{"formula": "α-cristobalite SiO2(101) with 4.9 single silanols per nm²", "case": "surface O atom (bonded to H and Si, and to Al of the adsorbate; donating an H bond to O; 0.1 Å below the adsorbate-free surface's top heavy atom) beside the adsorbed product of the step O-AlMe(OiPr)* + NH3 → O-Al(NH2)(OiPr)* + CH4 (earlier: AlMe2(OiPr) monomer binds at O-H and loses Me as CH4), coverage 0.61 per nm²", "xc": "HSE06 ΔSCF on r2SCAN+rVV10 geometries", "remark": "its lab check passed, but had no case like this; the product may have lower forms", "core-level O 1s binding energy (from the vacuum level of the adsorbate-free surface, calibrated to one measured line) [eV]": 539.99, "core-level O 1s binding-energy shift (relative to the substrate's own line) [eV]": 2.04}